Relaxed structures from a DFT study of these cases:
- interstitial He in RhAl (Pm-3m)
- a neutral Al vacancy in RhAl (Pm-3m)
- He trapped at a vacancy of Al in RhAl (Pm-3m)
- a neutral Rh vacancy in RhAl (Pm-3m)
- He trapped at a vacancy of Rh in RhAl (Pm-3m)
- He migration by the interstitial mechanism in RhAl (Pm-3m)

They can include metastable forms, forms that only their symmetry keeps from distorting, and reference structures, such as a clean host or a free molecule. Many lattices were held, and may come from another functional. Learned potentials proposed many of the starting structures, and made any amorphous part.

A supercell (54 Al, 1 He and 54 Rh atoms), relaxed in r2SCAN:
109
Lattice="8.9405 0 8.9405 0 8.9405 8.9405 0 -8.9405 8.9405" pbc="T T T"
Rh 0.002 -2.978 2.983
Rh 0.004 0.003 2.976
Al 1.495 -1.489 4.469
Al 1.499 1.499 4.495
Rh 0.002 -5.96 5.964
Rh 0.006 -2.978 5.963
Rh 2.977 -2.983 5.96
Rh 0.001 0 5.967
Rh 2.981 -0.002 5.968
Rh 5.955 -0.003 5.956
Rh 2.986 2.986 6.011
Al 4.463 -1.494 7.449
Al 1.494 -4.472 7.453
Al 1.491 -1.488 7.454
Al 1.492 1.492 7.457
Al 4.468 1.49 7.458
Al 1.491 4.467 7.458
Rh 0.004 -5.965 8.945
Rh 0 -2.975 8.941
Rh 2.981 -2.973 8.941
Rh 0.004 0.003 8.946
Rh 2.975 0 8.942
Rh 5.939 -0.006 8.937
Rh 0.001 2.975 8.942
Rh 5.962 2.98 8.943
Rh 2.981 5.961 8.943
Rh 2.981 2.981 8.954
Al 1.203 -7.738 10.147
Al 4.485 -4.456 10.427
Al 1.497 -4.442 10.439
Al 1.493 -1.484 10.434
Al 4.468 -1.484 10.432
Al 7.434 -1.507 10.437
Al 1.491 1.49 10.432
Al 4.466 1.488 10.43
Al 7.42 1.495 10.437
Al 1.489 4.465 10.43
Al 4.469 4.468 10.432
Al 1.496 7.419 10.437
He 2.089 -6.852 11.013
Rh 5.969 -2.972 11.926
Rh 2.986 -2.932 11.928
Rh 0.001 0 11.917
Rh 2.982 0.011 11.923
Rh 5.963 0.001 11.923
Rh 0.012 2.981 11.923
Rh 2.974 2.973 11.915
Rh 5.938 2.978 11.921
Rh 8.917 3.008 11.949
Rh 2.979 5.937 11.921
Rh 5.958 5.957 11.919
Rh 3.008 8.917 11.949
Rh 3.172 -5.769 12.114
Al 4.485 -7.455 13.426
Al 1.486 -4.457 13.426
Al 7.464 -4.466 13.416
Al 1.491 -1.484 13.409
Al 4.475 -1.477 13.416
Al 7.454 -1.487 13.417
Al 1.489 1.489 13.406
Al 4.468 1.49 13.41
Al 7.452 1.494 13.41
Al 1.49 4.468 13.41
Al 4.463 4.462 13.405
Al 7.445 4.465 13.407
Al 4.465 7.444 13.407
Al 4.538 -4.403 13.48
Rh 5.969 -5.958 14.91
Rh 2.983 -2.972 14.91
Rh 5.978 -2.963 14.92
Rh 2.981 0.001 14.905
Rh 5.963 0.005 14.904
Rh 2.979 2.978 14.879
Rh 5.958 2.976 14.901
Rh 8.94 2.98 14.909
Rh 5.947 5.947 14.888
Rh 8.938 5.954 14.897
Al 7.399 7.398 16.34
Al 7.435 -7.446 16.377
Al 4.475 -4.466 16.405
Al 7.454 -4.466 16.395
Al 1.495 -1.506 16.377
Al 4.475 -1.488 16.395
Al 7.46 -1.481 16.401
Al 1.495 1.494 16.362
Al 4.469 1.494 16.394
Al 7.453 1.49 16.394
Al 4.466 4.465 16.387
Al 7.448 4.462 16.389
Rh 8.826 8.825 17.769
Rh 5.963 -2.978 17.888
Rh 2.977 0.003 17.886
Rh 5.966 -0.001 17.881
Rh 3.009 3.008 17.856
Rh 5.968 2.98 17.881
Rh 8.935 5.939 17.877
Rh 5.955 5.954 17.879
Al 7.452 -4.472 19.377
Al 4.469 -1.49 19.377
Al 7.452 -1.489 19.373
Al 4.498 1.496 19.38
Al 7.457 1.492 19.374
Al 7.457 4.468 19.373
Rh 8.939 -2.973 20.863
Rh 5.968 -0.002 20.863
Rh 6.009 2.985 20.869
Al 7.448 -1.494 22.345
Al 7.457 1.49 22.35
Rh 8.936 -0.006 23.821

A supercell (54 Al, 1 He and 54 Rh atoms), relaxed in r2SCAN:
109
Lattice="8.9405 0 8.9405 0 8.9405 8.9405 0 -8.9405 8.9405" pbc="T T T"
Rh 0.003 -2.971 2.976
Rh 0.01 0.01 2.966
Al 1.484 -1.494 4.477
Al 1.489 1.49 4.52
Rh 0 -2.971 5.955
Rh 2.978 -2.986 5.963
Rh 0 0.001 5.97
Rh 2.984 -0.005 5.976
Rh 0 2.98 5.971
Rh 2.983 2.985 5.974
Rh 0.001 5.952 5.955
Al 1.49 -4.463 7.442
Al 1.49 -1.487 7.454
Al 4.464 -1.5 7.455
Al 1.491 1.49 7.459
Al 4.464 1.49 7.454
Al 1.49 4.468 7.454
Rh 2.976 -2.988 8.943
Rh 0.001 -2.936 8.941
Rh 0.002 0.011 8.943
Rh 2.973 -0.004 8.944
Rh 5.928 -0.007 8.936
Rh 0.003 2.97 8.944
Rh 2.973 2.985 8.943
Rh 5.926 2.988 8.936
Rh 0.001 5.918 8.941
Rh 2.967 -5.97 8.95
He 0.742 -7.417 9.699
Al 1.474 -4.488 10.415
Al 4.476 -4.466 10.425
Al 1.49 -1.489 10.431
Al 4.463 -1.492 10.43
Al 7.442 -1.496 10.431
Al 1.489 1.49 10.431
Al 4.459 1.49 10.428
Al 7.387 1.49 10.434
Al 1.49 4.47 10.431
Al 4.463 4.472 10.43
Al 1.475 7.467 10.415
Al 1.831 -7.467 10.769
Rh 0.008 -5.968 11.91
Rh 0.003 -2.988 11.916
Rh 2.98 -2.972 11.921
Rh 5.962 -2.974 11.919
Rh 0.003 -0.004 11.914
Rh 2.977 0.003 11.918
Rh 5.952 -0.003 11.924
Rh 0.002 2.984 11.913
Rh 2.978 2.977 11.919
Rh 5.952 2.983 11.924
Rh 2.981 5.951 11.922
Rh 5.963 5.955 11.919
Rh 3.05 -5.897 11.99
Rh 3.058 8.869 11.998
Al 4.494 -7.45 13.435
Al 1.484 -4.466 13.416
Al 7.454 -4.46 13.403
Al 4.498 -4.438 13.439
Al 1.489 -1.492 13.404
Al 4.465 -1.485 13.406
Al 7.455 -1.479 13.406
Al 1.487 1.49 13.401
Al 4.468 1.49 13.41
Al 7.457 1.49 13.406
Al 1.489 4.472 13.404
Al 4.466 4.465 13.407
Al 7.456 4.46 13.406
Al 4.502 7.415 13.442
Rh 5.96 -5.955 14.901
Rh 2.978 -2.974 14.904
Rh 5.958 -2.96 14.899
Rh 2.983 -0.002 14.894
Rh 5.96 0.005 14.9
Rh 2.983 2.983 14.894
Rh 5.96 2.975 14.901
Rh 5.96 5.941 14.9
Rh 5.961 8.935 14.902
Al 1.491 1.49 16.332
Al 7.435 -7.45 16.375
Al 4.463 -4.46 16.395
Al 7.415 -4.422 16.355
Al 1.49 -1.495 16.384
Al 4.465 -1.479 16.396
Al 7.452 -1.479 16.393
Al 4.466 1.49 16.398
Al 7.452 1.49 16.393
Al 4.466 4.459 16.397
Al 7.453 4.46 16.394
Al 7.42 7.406 16.36
Rh 8.807 -5.816 17.748
Rh 8.816 8.808 17.758
Rh 2.976 -2.971 17.884
Rh 5.955 -2.971 17.881
Rh 2.965 0.012 17.893
Rh 5.969 0.001 17.881
Rh 5.971 2.979 17.881
Rh 5.956 5.952 17.881
Al 7.441 -4.463 19.372
Al 4.477 -1.495 19.365
Al 7.454 -1.488 19.371
Al 4.521 1.491 19.369
Al 7.458 1.49 19.374
Al 7.454 4.468 19.372
Rh 5.975 -0.005 20.866
Rh 5.974 2.986 20.865
Al 7.454 -1.5 22.345
Al 7.454 1.49 22.345
Rh 8.936 -0.007 23.81
Rh 8.935 2.988 23.808

A supercell (53 Al, 1 He and 54 Rh atoms), relaxed in r2SCAN:
108
Lattice="8.9405 0 8.9405 0 8.9405 8.9405 0 -8.9405 8.9405" pbc="T T T"
Al 1.491 -1.44 4.471
He 1.491 1.487 4.472
Rh 0.003 -2.993 5.959
Rh 3.008 -0.028 5.99
Al 1.491 -1.483 7.442
Al 4.463 -1.482 7.442
Al 1.49 1.49 7.4
Al 4.463 1.49 7.442
Al 1.491 4.462 7.442
Al 1.491 -4.471 7.45
Rh 0.003 -5.963 8.928
Rh 0.001 -2.981 8.941
Rh 2.981 -2.981 8.941
Rh 5.961 -2.981 8.941
Rh 5.961 0 8.941
Rh 5.961 2.979 8.941
Rh 0.001 5.96 8.941
Rh 2.981 5.959 8.941
Rh 0.003 0.002 8.954
Rh 2.979 0.002 8.954
Rh 0.003 2.977 8.954
Rh 2.979 2.978 8.954
Al 1.491 -4.478 10.44
Al 4.463 -4.479 10.44
Al 1.491 -1.49 10.432
Al 4.471 -1.49 10.432
Al 7.459 -1.482 10.44
Al 1.491 1.49 10.429
Al 4.47 1.489 10.432
Al 7.459 1.49 10.44
Al 1.491 4.469 10.432
Al 4.471 4.469 10.433
Al 1.491 7.457 10.44
Al 1.491 -7.451 10.482
Rh 3.008 -5.933 11.892
Rh 0.003 -2.968 11.924
Rh 2.978 -2.969 11.924
Rh 5.961 -2.981 11.922
Rh 0.004 0.003 11.925
Rh 2.977 0.003 11.925
Rh 5.948 0.002 11.924
Rh 8.914 -0.028 11.893
Rh 0.004 2.976 11.925
Rh 2.977 2.976 11.925
Rh 5.949 2.977 11.924
Rh 0.003 5.948 11.924
Rh 2.979 5.947 11.924
Rh 5.961 5.96 11.922
Al 4.419 -7.451 13.411
Al 1.491 -4.522 13.411
Al 4.463 -4.479 13.411
Al 7.452 -4.471 13.411
Al 1.491 -1.493 13.411
Al 4.47 -1.49 13.411
Al 7.459 -1.482 13.411
Al 1.491 1.489 13.411
Al 4.473 1.49 13.411
Al 7.502 1.49 13.411
Al 1.491 4.472 13.411
Al 4.47 4.469 13.411
Al 7.459 4.462 13.411
Al 4.463 7.458 13.411
Rh 5.973 -5.963 14.899
Rh 3.008 -5.934 14.93
Rh 0.003 -2.968 14.899
Rh 2.978 -2.968 14.899
Rh 5.961 -2.981 14.901
Rh 0.004 0.003 14.898
Rh 2.977 0.003 14.898
Rh 5.948 0.002 14.899
Rh 8.914 -0.028 14.93
Rh 0.004 2.976 14.898
Rh 2.977 2.976 14.898
Rh 5.948 2.977 14.899
Rh 8.914 3.007 14.93
Rh 2.979 5.947 14.899
Rh 5.961 5.96 14.901
Al 7.452 -7.451 16.391
Al 4.463 -4.479 16.383
Al 7.452 -4.471 16.39
Al 1.491 -1.49 16.391
Al 4.471 -1.49 16.39
Al 7.459 -1.482 16.383
Al 1.491 1.489 16.393
Al 4.47 1.49 16.391
Al 7.458 1.489 16.383
Al 4.471 4.469 16.39
Al 7.459 4.461 16.383
Al 7.452 7.45 16.39
Rh 5.961 -2.981 17.882
Rh 0.003 0.002 17.869
Rh 2.979 0.002 17.868
Rh 5.961 0 17.882
Rh 2.978 2.978 17.868
Rh 5.961 2.979 17.882
Al 7.459 -4.479 19.38
Al 4.463 -1.482 19.38
Al 7.452 -1.49 19.373
Al 4.463 1.49 19.38
Al 7.452 1.489 19.372
Al 7.452 4.469 19.373
Rh 8.914 -5.933 20.833
Rh 3.008 -0.028 20.833
Rh 5.973 0.002 20.864
Rh 5.973 2.977 20.864
Al 7.452 -1.49 22.352
Al 7.449 1.49 22.352
Rh 5.973 0.002 23.84

A supercell (54 Al, 1 He and 53 Rh atoms), relaxed in r2SCAN:
108
Lattice="8.9405 0 8.9405 0 8.9405 8.9405 0 -8.9405 8.9405" pbc="T T T"
He 0 -0.001 0.001
Rh 0.001 -2.978 2.978
Rh 0.001 0 3.02
Rh 2.978 0 2.978
Rh 0.001 2.978 2.978
Al 1.487 -1.487 4.469
Al 1.487 1.487 4.469
Rh 0.001 -5.962 5.962
Rh 0.001 -2.98 5.961
Rh 2.981 -2.98 5.962
Rh 0.001 0 5.984
Rh 2.981 0 5.961
Rh 5.963 0 5.962
Rh 0.001 2.98 5.961
Rh 2.981 2.98 5.962
Rh 0.001 5.963 5.962
Al 1.487 -4.471 7.453
Al 1.488 -1.487 7.452
Al 4.472 -1.486 7.453
Al 1.488 1.488 7.452
Al 4.472 1.487 7.453
Al 1.487 4.472 7.453
Rh 2.977 -5.964 8.941
Rh 0.001 -5.919 8.941
Rh 0.001 -2.956 8.941
Rh 2.981 -2.981 8.941
Rh 5.964 -2.977 8.941
Rh 0.001 0 8.94
Rh 2.957 0 8.941
Rh 5.919 0 8.941
Rh 0.001 2.957 8.941
Rh 2.981 2.981 8.941
Rh 5.965 2.977 8.941
Rh 0 5.919 8.941
Rh 2.977 5.965 8.941
Al 1.455 -7.486 10.395
Al 1.487 -4.471 10.428
Al 4.471 -4.47 10.427
Al 1.488 -1.488 10.429
Al 4.472 -1.486 10.428
Al 7.486 -1.455 10.395
Al 1.488 1.488 10.429
Al 4.472 1.487 10.428
Al 7.486 1.455 10.395
Al 1.487 4.472 10.428
Al 4.471 4.471 10.427
Al 1.455 7.486 10.396
Rh 2.978 -5.963 11.919
Rh 0.001 -2.979 11.92
Rh 2.981 -2.98 11.919
Rh 5.964 -2.977 11.919
Rh 0.001 0 11.896
Rh 2.981 0 11.92
Rh 5.963 0 11.918
Rh 0.001 2.98 11.92
Rh 2.981 2.98 11.919
Rh 5.964 2.978 11.919
Rh 2.978 5.963 11.919
Al 4.471 -7.454 13.411
Al 1.487 -4.47 13.411
Al 4.471 -4.47 13.411
Al 7.455 -4.47 13.411
Al 1.487 -1.486 13.412
Al 4.471 -1.486 13.411
Al 7.454 -1.487 13.409
Al 1.487 1.487 13.412
Al 4.471 1.486 13.411
Al 7.454 1.487 13.409
Al 1.487 4.47 13.411
Al 4.471 4.47 13.411
Al 7.455 4.47 13.411
Al 4.471 7.454 13.411
Rh 5.964 -5.963 14.903
Rh 2.978 -2.977 14.903
Rh 5.961 -2.98 14.902
Rh 0 0 14.862
Rh 2.978 0 14.903
Rh 5.961 0 14.901
Rh 2.978 2.977 14.903
Rh 5.961 2.98 14.902
Rh 5.964 5.963 14.903
Al 7.486 -7.486 16.426
Al 4.471 -4.47 16.395
Al 7.454 -4.471 16.394
Al 1.455 -1.455 16.426
Al 4.469 -1.486 16.394
Al 7.453 -1.487 16.393
Al 1.455 1.455 16.426
Al 4.469 1.487 16.394
Al 7.453 1.488 16.393
Al 4.471 4.47 16.395
Al 7.454 4.472 16.393
Al 7.486 7.486 16.426
Rh 5.96 -2.98 17.881
Rh 3.022 0 17.881
Rh 5.984 0 17.881
Rh 5.96 2.981 17.881
Al 7.454 -4.471 19.368
Al 4.469 -1.486 19.368
Al 7.453 -1.488 19.369
Al 4.469 1.487 19.368
Al 7.453 1.488 19.369
Al 7.454 4.472 19.369
Rh 5.961 -2.98 20.86
Rh 5.961 0 20.861
Rh 5.961 2.98 20.86
Al 7.454 -1.486 22.352
Al 7.454 1.487 22.352
